DFT results

Compound & Space group & Theory & Result \\
\hline
GaCa$_{6}$N$_{5}$ & P6$_{3}$/mcm & r2SCAN meta-GGA & minimum Ga–N interatomic distance 1.86 Å; minimum Ca–N interatomic distance 2.41 Å \\
Ag$_{2}$Se & P2$_{1}$2$_{1}$2$_{1}$ & r2SCAN meta-GGA & minimum Ag–Se interatomic distance 2.65 Å \\
Cu$_{2}$PbO$_{2}$ & C2/c & r2SCAN meta-GGA & minimum Cu–O interatomic distance 1.84 Å; minimum Pb–O interatomic distance 2.27 Å \\
Rb2NaErF6 & Fm-3m & r2SCAN meta-GGA & minimum Er–F interatomic distance 2.13 Å; minimum Na–F interatomic distance 2.26 Å; minimum Rb–F interatomic distance 3.10 Å \\
InBiO$_{3}$ & R3c & r2SCAN meta-GGA & minimum In–O interatomic distance 2.12 Å; minimum Bi–O interatomic distance 2.26 Å \\
SnSe2 & R-3m & r2SCAN+rVV10 & minimum Sn–Se interatomic distance 2.71 Å \\
BeZnS$_{2}$ & Pna2$_{1}$ & r2SCAN meta-GGA & minimum Be–S interatomic distance 2.11 Å; minimum Zn–S interatomic distance 2.32 Å \\
pyrite-type PdN2 & Pa-3 & r2SCAN meta-GGA & smallest nitrogen–nitrogen separation d$_{min}$ 1.21 Å; minimum Pd–N interatomic distance 2.22 Å \\
BaSeS$_{2}$ & P$\bar{4}$2$_{1}$m & r2SCAN+rVV10 & minimum Se–S interatomic distance 2.23 Å; minimum Ba–S interatomic distance 3.25 Å \\
InAuSe$_{2}$ & I$\bar{4}$2m & r2SCAN+rVV10 & minimum Au–Se interatomic distance 2.42 Å; minimum In–Se interatomic distance 2.65 Å \\
AuInS2 & R-3m & r2SCAN meta-GGA & minimum Au–S interatomic distance 2.28 Å; minimum In–S interatomic distance 2.63 Å \\
RbInW2O8 & P-3m1 & r2SCAN meta-GGA & minimum W–O interatomic distance 1.74 Å; minimum In–O interatomic distance 2.13 Å; minimum Rb–O interatomic distance 3.02 Å \\